Calculated properties

Within DFT (r2SCAN), ZnSnP2 (Pna21) is found to have a bulk modulus of 73 GPa. Experiment gives ZnSnP2 (chalcopyrite, I-42d) a bulk modulus of 69.4 GPa (298 K).
BaHg2(AsO4)2 (01-12) (R-3) was studied in DFT (r2SCAN), where its surface energy equals 0.4 J/m².
Within hybrid DFT (HSE06), BiRuO4 (P21/c) is found to have a calculated least direct gap of 1.45 eV.
MoMn2As2 (Cm) was studied in r2SCAN+rVV10, where its largest atomic moment equals 3.91 μB, its magnetisation equals 0.49 T, its size of the spin polarisation at Fermi level equals 22 % and its lead of parallel spins over the best other order equals -45.3 meV per magnetic atom.
Within DFT (r2SCAN), LaCoSn (P63/mmc) is found to have a shear modulus of 38 GPa and a Young's modulus of 96 GPa.
Within a learned potential, on a structure that the potential relaxed and DFT didn't, molybdenum pentoxide (Mo2O5) (P21/c) is found to have a volume by a learned potential, on a structure that it relaxed and DFT didn't of 11.51 Å³ per atom, a formation energy by a learned potential, on a structure that it relaxed and DFT didn't of -1.961 eV per atom and an energy above rivals by a learned potential, on a structure that it relaxed and DFT didn't of 28 meV per atom.
Within DFT (r2SCAN), CuBe2P2N5 (C2) is found to have a volume of 9 Å³ per atom.
Within r2SCAN+rVV10, Cu2NiWS5 (Cmcm) is found to have a formation energy of -0.3 eV per atom.
Within DFT (r2SCAN), K3CaY3Te7 (P3m1) (remark: the crystal is unstable) is found to have an energy to give off solid Te of 3.12 eV per Te atom.
Within r2SCAN+rVV10, Sn3Se5 (C2/m) is found to have a density of 5.81 g/cm³, an energy above competing phases of 37 meV/atom, a cohesive energy of 3.40 eV/atom and a states at Fermi level of 0.32 per eV per atom.
Within DFT (r2SCAN), FeCoSi (C2/m) is found to have a calculated band gap of 0.0 eV.
Within DFT (r2SCAN), Cu2Ge2O5 (C2) is found to have a density of 6.22 g/cm³, an energy above competing phases of 62 meV/atom and a cohesive energy of 4.63 eV/atom.
La2HfO4 (Cmce) was studied in DFT (r2SCAN), where its density equals 7.38 g/cm³ and its cohesive energy equals 7.01 eV/atom.
CsMnTe2 (I-4m2) was studied in DFT (r2SCAN), where its density equals 4.84 g/cm³, its energy above competing phases equals 155 meV/atom, its cohesive energy equals 2.88 eV/atom and its states at Fermi level equals 0.40 per eV per atom.
Within DFT (r2SCAN), CaIn2TiO6 (R3) is found to have a density of 5.59 g/cm³, an energy above competing phases of 66 meV/atom and a cohesive energy of 5.44 eV/atom.
Within DFT-PBEsol, Sr2CoN (I4/mcm) is found to have a shear modulus of 29 GPa and a Young's modulus of 75 GPa.